a-Si3N4 with coverages of 4.3 nm⁻² for F and 4.3 nm⁻² for NH, etch step (*N)2SiF2 + CF4(g) → (*N)SiF3 + *N(CF3) (CF4 breaking the Si-N back bond; once the site has reacted with 1 HF), cleavage of the 1.72 Å bond of the Si initially coordinated by F at 1.58 and 1.58 Å and N at 1.72 and 1.74 Å, cell area 1.16 nm² by rev-vdW-DF2//r2SCAN+rVV10 (remark: not checked against measurements; its edge-sharing tetrahedra may be unusually reactive; one patch of a glass that a learned potential made; one site of one small amorphous model; the surface is metastable, as it has a lower form) => reaction energy from separated reactants to product -0.77 eV
Si(100)-(2×1), with one H on each dimer atom, etch step (*Si)SiCl3 → *SiCl + SiCl2(g) (SiCl2 leaving; once the site has reacted with 2 HCl), 1.18 nm² cell by r2SCAN+rVV10 (remark: this method missed its lab check on desorption) => ΔE_r for forming the separated products 1.93 eV, reaction energy of the product desorption step 0.39 eV
the reaction Co(CH3N(CH2)CH2CH2N(CH3)CH3)Cl2* → CoCl2* + CH3N(CH2)CH2CH2N(CH3)CH3* on Si-terminated CoSi2(111) by r2SCAN+rVV10//rev-vdW-DF2 (remark: this method puts whole depositions too far uphill) => Δ_rE for separately adsorbed species -0.56 eV
formation of NH* and C* from CNH* on the Mo/N-terminated (001) facet of β-phase Mo2N by RPBE//rev-vdW-DF2 (remark: not checked against measurements; the program warned about an electronic state) => Δ_rE for separately adsorbed species -1.04 eV